crystal; symmetry; case; functional; work function [eV]
PdHf2; I4/mmm, #139; (1 0 1) surface, outermost layer Pd, subsurface Hf; r2SCAN meta-GGA; 4.24
Ag3HfSc4; P4/mmm, #123; (0 0 1) surface, outermost layer Ag, subsurface Sc, Ag and Sc; r2SCAN meta-GGA; 4.00